Simulation summary

When ZrGeO4 in Cmmm is calculated with MS2, the m_e* is 0.35 m0.
When Nb1 O10 Ta1 V2 in Amm2 is calculated with LDA+U (remark: doubtful), the m_e* is 1.12 m0.
We ran GGA-PBEsol on cubic strontium stannate (at p = 16 GPa) and found that its m_e* is 0.25 m0.
We ran mBJ on SnGeSi2O8 in Immm (at 9 GPa) and found that its m_e* is 0.38 m0.